First-principles data

RPBE predicts that CsSbSe2 [P21/c] has a calculated smallest valence-to-conduction band separation at the same k-point of 1.33 eV.